Calculations on a free-standing (100) film of 8 cation layers cut from tetragonal (P42/nmc) Hf0.5Zr0.5O2 (indexed on a 3.6 × 3.6 × 5.2 Å cell, Hf and Zr in alternate planes, with 3 HF taken up on each face per 37 Å² cell) with r²SCAN+rVV10 (remark: not checked against measurements; it may have no barrier to the lower form; sensitive to the arrangement of H; only metastable) yield a mean bond length of F bound to 1 cation (at the face with the lower vacuum level) of 2.01 Å, a mean Bader charge of F bound to 1 cation (at the face with the lower vacuum level) of -0.75 e, a ⟨d$_M$–F⟩ for μ_2-F at the lower-E$_{vac}$ surface of 2.16 angstrom, a ⟨q$_{Bader}$⟩ of F bound to 2 cations at the lower-E$_{vac}$ surface of -0.80 e, a ⟨d$_M$–O⟩ for μ_3-O at the lower-E$_{vac}$ surface of 2.07 angstrom and a ⟨q$_{Bader}$⟩ of O bound to 3 cations at the lower-E$_{vac}$ surface of -1.29 e.